Computed values

RbY2Au4 (#139) by DFT-r2SCAN -> magnetic moment 0.00 μB per atom
NaTaTe2 (P21/m), (100) surface by r²SCAN+rVV10 -> ionization energy 4.34 eV
Ge3Si5 (Pmma) by r²SCAN+rVV10 -> formation energy 0.01 eV per atom
Sr2CeOsO6 (#14), (010) face, on: cation by DFT-r2SCAN -> adsorption energy of CO on a metal or metalloid ion -2.95 eV
wurtzite AlAs (P63mc) by DFT-r2SCAN -> formation energy -0.62 eV per atom; vs measured: AlAs (F-43m): formation enthalpy = -27.8 kcal/mol, or -0.603 eV/atom (298 K)
Cs2Te2 (#64) by G₀W₀@r²SCAN (with r²SCAN's spin-orbit coupling added) -> computed least direct gap by G0W0 with spin-orbit coupling 2.88 eV, computed excess of the least direct gap over the band gap by G0W0 with spin-orbit coupling 0.03 eV
LiPt4Cu7 (#10) by DFT-r2SCAN -> density 13.30 g/cm³, energy above competing phases 59 meV/atom, cohesive energy 4.49 eV/atom, states at Fermi level 0.41 per eV per atom
Gd2MgHfO6 (#11), (121) face by band alignment (HSE06, as a correction to r²SCAN) (remark: about 1.3 eV more on a face of like energy) -> barrier for electrons from GaAs by HSE06 2.70 eV
Li2SrSiO4 (#152) by r²SCAN+U ΔSCF, scaled to measurement -> energy of Ce³⁺'s lowest 4f-5d absorption 3.30 eV, energy of Ce³⁺'s 5d-4f emission 3.01 eV
Sr3AlN3 (#12), (001) face by r²SCAN+rVV10 (remark: may be polar) -> surface energy 1.42 J/m²
Ir (#12) by a learned potential, on slabs that it relaxed and DFT didn't -> mean surface energy of the equilibrium shape, from slabs that a learned potential relaxed and DFT didn't 2.32 J/m², share of the equilibrium shape on its main form of face, from slabs that a learned potential relaxed and DFT didn't 25 %, flatness of the equilibrium shape, from slabs that a learned potential relaxed and DFT didn't 1.5, elongation of the equilibrium shape, from slabs that a learned potential relaxed and DFT didn't 1.06, sphericity of the equilibrium shape, from slabs that a learned potential relaxed and DFT didn't 0.91
Nd2Mn2O7 (#227), (111) face by DFT-r2SCAN (remark: may be polar) -> surface energy 1.13 J/m²